{"formula": "CH₃CHI on Cp-precovered Ru(0001) (1.9 Cp/nm²)", "case": "cell cross-section 1.59 nm^2", "xc": "RPBE//rev-vdW-DF2", "remark": "the same calculation in rev-vdW-DF2 missed its lab check on clean surfaces; an adsorbed state may be short-lived; the clean surface's cell may differ in width", "weakening of adsorption relative to the clean surface (positive if weaker) [eV]": 0.16}
{"formula": "NH3 adsorbed on Mo(321) precovered with 3.0 (CH3)3CN per nm²", "case": "1.67 nm² cell", "xc": "optB88-vdW//rev-vdW-DF2", "remark": "the same calculation in rev-vdW-DF2 missed its lab check on clean surfaces; the layer rearranges into a lower form than its reference; the search may have missed a lower arrangement of the layer; the clean surface's cell may differ in width", "weakening of adsorption relative to the clean surface (positive if weaker) [eV]": 0.16}